Computed values

dissociation of adsorbed CH3F into adsorbed CH3 and F on the Al/Rh-terminated RhAl(110) surface; RPBE//rev-vdW-DF2 (remark: the reactant is unbound in this method, so this means little); activation energy from the adsorbed reactant 0.82 eV
SiHCl3(a) → SiHCl2(a) + Cl(a) on the Rh(111) facet; RPBE//rev-vdW-DF2 (remark: it probably has a faster way to split; the reactant is unbound in this method, so this means little); activation energy from the adsorbed reactant 0.63 eV
formation of OH* and H* from H2O* on the Ru(0001) slab with EtCp preadsorbed at a surface density of 1.9 nm⁻², 1.59 nm² of surface per periodic cell; RPBE//rev-vdW-DF2 (remark: the reactant is unbound in this method, so this means little); activation energy from the adsorbed reactant 0.72 eV
SiHF(a) → SiF(a) + H(a) on the Mo(321) facet; r2SCAN+rVV10//rev-vdW-DF2 (remark: the same calculation in rev-vdW-DF2 missed its lab check); activation energy from the adsorbed reactant 0.02 eV
Mo(HBr)N_ads → MoN_ads + HBr_ads on Mo2N(001) (β phase, Mo/N surface termination); optB88-vdW//rev-vdW-DF2 (remark: the same calculation in rev-vdW-DF2 missed its lab check; the top lies below the separated reactants or products); activation energy from the adsorbed reactant 0.21 eV
SiH(CH3)3(a) → Si(CH3)3(a) + H(a) on the Ir(111) facet; RPBE//rev-vdW-DF2 (remark: the path may rise further; it probably has a faster way to split; only an estimate, as no saddle converged; the reactant is unbound in this method, so this means little); activation energy from the adsorbed reactant 0.10 eV
dissociation of adsorbed SiBrI2 into adsorbed SiBrI and adsorbed I on the Si-terminated (021) surface of C49-TiSi2 (indexed with a < c < b); r2SCAN+rVV10//rev-vdW-DF2 (remark: the same calculation in rev-vdW-DF2 missed its lab check; the surface itself rearranges; an adsorbate has partly split; further bonds break past the saddle); activation energy from the adsorbed reactant 0.12 eV
dissociation of adsorbed AlH2(CH2CHCH2) into adsorbed AlH(CH2CHCH2) and H on the Al/Ir-terminated IrAl(110) surface; rev-vdW-DF2 (remark: this method missed its lab check; a bond is so stretched that an adsorbate may be little more than its pieces); activation energy from the adsorbed reactant 0.12 eV
reaction chain-C6* → CCCCC* + C* on Ni-terminated δ-Ni2Si(100) (axes b < a < c), chain-C6: a chain of bare carbon atoms; rev-vdW-DF2 (remark: this method missed its lab check; the barrier may be too low, as DFT didn't follow the whole path); activation energy from the adsorbed reactant 1.61 eV